Simulation summary

At the r²SCAN level, the (11-20) surface of In4N3As (space group P3m1) (3.7 Å film) shows an ionization potential (IP) of 5.46 eV. According to LDA, Cs<sub>2</sub>Rb<sub>2</sub>OAt<sub>2</sub>(100) surface (space group I4/mmm, #139) (8.5 Å thin film) has an ionization potential (IP) of 2.87 eV.